Simulation summary

r²SCAN run on TiPt (space group #63), no spin finished: ρ_calc = 12.54 g/cm^3, density of states at the Fermi energy = 0.25 per eV per atom